{"compound": "Cl at the Σ13 (31-40)[0001] STGB in hcp Ru", "system": "substituting on the most compressed Ru site, one solute atom per 0.83 nm²", "method": "r2SCAN", "remark": "this method missed its lab check", "energy change on moving the solute from a substitutional site in bulk Ru to the segregation site [eV]": -1.68}